Computed values

5-layer MoS2 slab with the stacking sequence AbA BcB AbA BcB AbA, sites labeled bottom to top, uppercase for anions and lowercase for cations by rev-vdW-DF2 (remark: not checked against measurements; this method probably binds layers somewhat too strongly) → interlayer binding energy Eb per interface 22.66 meV Å⁻²
bilayer of GaSe-type GaInS2 (S-In-Ga-S from the bottom) on GaSe sliding from AbbA BccB to AbbA CaaC stacking, anion positions in capital letters, lowest plane first, strained to remove the lattice mismatch by r²SCAN+rVV10 (remark: not checked against measurements) → interlayer binding energy (in AbbA CaaC stacking) 15.15 meV/Å², sliding barrier (out of AbbA CaaC stacking) 15.04 meV per unit cell, sliding barrier per area (out of AbbA CaaC stacking) 1.248 meV/Å², sliding barrier (out of AbbA BccB stacking) 13.18 meV per unit cell
a parallel bilayer of CdI2-type PbCl2 sliding from AbC AbC to AbC BcA stacking, sites lettered from the bottom, anions in capitals by rev-vdW-DF2 (remark: not checked against measurements; this method probably binds layers somewhat too strongly) → interlayer binding energy (in AbC BcA stacking) 11.04 meV/Å², sliding energy barrier from AbC BcA stacking 32.78 meV per unit cell, sliding barrier per area (out of AbC BcA stacking) 2.040 meV/Å², Eb for sliding from AbC AbC stacking 18.39 meV per unit cell
bilayer of boron phosphide on MoSSe (S-Mo-Se from the bottom) sliding from AbA Ba to AbA Cb stacking, anion positions in capital letters, lowest plane first, strained to remove the lattice mismatch by rev-vdW-DF2 (remark: not checked against measurements; sensitive to the choice of valence shells) → interlayer binding energy (in AbA Cb stacking) 22.43 meV/Å², sliding barrier (out of AbA Cb stacking) 24.54 meV per unit cell, sliding barrier per area (out of AbA Cb stacking) 2.736 meV/Å², sliding barrier (out of AbA Ba stacking) 0.62 meV per unit cell, peak interlayer shear stress (out of AbA Cb stacking) 518 MPa
a 4-layer stack of BN in Ab Ba Ac Ca stacking, sites lettered from the bottom, anions in capitals by rev-vdW-DF2 (remark: not checked against measurements; this method probably binds layers somewhat too strongly) → interlayer binding energy Eb per interface 21.04 meV Å⁻²
4-layer GaS slab in the AbbA/CaaC/AbbA/BaaB stacking order, sites labeled bottom to top, uppercase for anions and lowercase for cations by LDA (remark: not checked against measurements; the LDA lacks long-range dispersion) → interlayer binding energy Eb per interface 8.46 meV Å⁻²
5-layer WSe2 in AbA CaC BcB CbC BaB stacking, sites labeled bottom to top, uppercase for anions and lowercase for cations by rev-vdW-DF2 (remark: not checked against measurements; sensitive to the choice of valence shells) → interlayer binding energy Eb per interface 22.63 meV Å⁻²
bilayer of GaSe-type GaInS2 (S-Ga-In-S from the bottom) sliding from AbbA BaaB to AbbA CbbC stacking, sites labeled bottom to top, uppercase for anions and lowercase for cations by optB86b-vdW (remark: not checked against measurements; this method probably binds layers somewhat too strongly) → interlayer binding energy (in AbbA CbbC stacking) 19.03 meV/Å², energy barrier for layer sliding from AbbA CbbC stacking 15.90 meV per unit cell, sliding barrier per area (out of AbbA CbbC stacking) 1.324 meV/Å², activation energy for interlayer sliding from AbbA BaaB stacking 14.70 meV per unit cell
4 layers of GaSe stacked AbbA CaaC AccA CaaC (anion sites in capitals), sites labeled bottom to top, uppercase for anions and lowercase for cations by LDA (remark: not checked against measurements; the LDA lacks long-range dispersion) → interlayer binding energy Eb per interface 8.82 meV Å⁻²
bilayer of GaSe-type Ga2SeTe (Se-Ga-Ga-Te from the bottom) on SnSe2 sliding from AbC AbbA to AbC BccB stacking, anion positions in capital letters, lowest plane first, strained to remove the lattice mismatch by rev-vdW-DF2 (remark: not checked against measurements; rough, as the gap is nearly or fully closed; sensitive to the choice of valence shells) → interlayer binding energy (in AbC AbbA stacking) 17.16 meV/Å², per-cell sliding energy barrier out of AbC AbbA stacking 26.37 meV per unit cell, ΔE_slide/A out of AbC AbbA stacking 2.010 meV Å⁻², sliding barrier out of AbC BccB stacking 13.25 meV per unit cell, peak interlayer shear stress (out of AbC AbbA stacking) 414 MPa
a 3-layer stack of α-In2Se3-type In2S3 (fourfold side up) in AcBbA BaCcB CbAaC stacking, sites lettered from the bottom, anions in capitals by rev-vdW-DF2 (remark: not checked against measurements; rough, as the gap is nearly or fully closed; this method probably binds layers somewhat too strongly) → interlayer binding energy Eb per interface 17.22 meV Å⁻²
HfSe2-supported ZrSSe layer (S-Zr-Se bottom to top) under the AbC AbC → AbC BcA sliding transition, anion positions in capital letters, lowest plane first, strained to remove the lattice mismatch by rev-vdW-DF2 (remark: not checked against measurements; sensitive to the choice of valence shells) → AbC AbC-stacked interlayer binding energy 19.57 meV Å⁻², Eb for sliding from AbC AbC stacking 33.41 meV per unit cell, area-normalised sliding barrier from the AbC AbC stacking 2.783 meV Å⁻², sliding energy barrier from AbC BcA stacking 2.51 meV per unit cell, maximum interlayer shear stress for sliding out of AbC AbC stacking 492 MPa